Computed values

| crystal | symmetry | case | functional | independent-particle refractive index in the long-wavelength limit | independent-particle birefringence Δn in the long-wavelength limit |
|---|---|---|---|---|---|
| Cu3KS4W | P21, no. 4 | gap: HSE06, wavelength: 589, thickness: 500 | r2SCAN with independent particles and HSE06's gap, at long wavelengths | 2.46 | 0.335 |